DFT results

Al2ScCNO (space group R-3m, #166), +3% uniaxial strain along [11-20] by SevenNet-l3i5+D3(BJ) (machine-learned potential) -> lowest optical phonon frequency at Γ (imaginary shown as negative) 106.7 cm⁻¹
Cu2LiPSe4 (space group I-42m, #121) by PET-MAD-S 1.6+D3(BJ) (machine-learned potential) -> lowest optical phonon frequency at Γ (imaginary shown as negative) 54.54 cm⁻¹
BaSb2As2O11 (space group R-3m) by PBEsol -> lowest optical phonon frequency at Γ (imaginary shown as negative) -194.9 cm⁻¹
InAu4Ni (space group P4/mmm, #123) by HSE06 -> lowest optical phonon frequency at Γ (imaginary shown as negative) 41.56 cm⁻¹
MoV3Si2 (space group Cmmm, #65), on the lattice of Ti3MoSi2 by r²SCAN -> lowest optical phonon frequency at Γ (imaginary shown as negative) 143.6 cm⁻¹
Cu5Ti (space group Cmmm, #65) by r²SCAN -> lowest optical phonon frequency at Γ (imaginary shown as negative) 142.7 cm⁻¹
HRhS2 (space group Pmn2_1, #31), -1% biaxial strain in the (010) plane by PET-OMAD-S+D3(BJ) (machine-learned potential) -> lowest optical phonon frequency at Γ (imaginary shown as negative) 91.08 cm⁻¹
NiPt2Y2 (space group Immm, #71) by PET-OMat-S (machine-learned potential) -> lowest optical phonon frequency at Γ (imaginary shown as negative) 51.34 cm⁻¹
HgCu2GeTe2SSe (space group Cm, #8), +2.4% uniaxial strain along [001], other dimensions held by PET-MAD-S 1.6 (machine-learned potential) -> lowest optical phonon frequency at Γ (imaginary shown as negative) 29.16 cm⁻¹
wurtzite CdO (space group P6_3mc, #186), +1.5% biaxial strain in the (10-10) plane by vdW-DF3-opt2 -> lowest optical phonon frequency at Γ (imaginary shown as negative) 50.07 cm⁻¹
MnP-type PdSi, -3.6% biaxial strain in the (100) plane, other dimensions held by PBEsol -> lowest optical phonon frequency at Γ (imaginary shown as negative) 111.3 cm⁻¹
BiVO5 (space group C2/c, #15) by PBEsol -> lowest optical phonon frequency at Γ (imaginary shown as negative) 30.73 cm⁻¹